crystal, space group, system, theory, remark, result
aluminium antimonide, "F-43m, cubic", "Au substituting for Al at the Sb core of a 30° Shockley partial, Burgers vector 1/6⟨112⟩, line along ⟨110⟩, glide plane (111), core structure: glide set, with its core atoms paired along the line, one defect per 17.5 Å of line", DFT-r2SCAN, "not checked against measurements; includes the potential of a charged line, which depends on the cell", "0/-1 charge-state transition energy at the dislocation core, referenced to the bulk valence band edge 0.48 eV"
gallium(III) phosphide, "F-43m, cubic", "Si substituting for P at the Ga core of a 90° Shockley partial, Burgers vector 1/6⟨112⟩, line along ⟨110⟩, glide plane (111), core structure: glide set, with the double-period reconstruction, one defect per 15.4 Å of line", DFT-r2SCAN, "not checked against measurements; includes the potential of a charged line, which depends on the cell", "+1/-1 charge-state transition energy at the dislocation core, referenced to the bulk valence band edge 0.82 eV"